Computed values

HSE06 on r2SCAN geometries predicts that a Zn atom (bonded to 4 O; 3.99 Å from the defect) at an O vacancy (charge +2; the missing O was bonded to 2 In and 2 Ga; nearest metals Ga at 2.0 Å, Ga at 2.3 Å, In at 2.5 Å, In at 2.5 Å and Ga at 3.0 Å) in a-InGaZnO$_{4}$ model prepared by cooling at 3 K/ps (remark: such values missed their lab check; a learned potential made the glass) has a quadrupole coupling C_Q of ⁶⁷Zn of -15.5 MHz.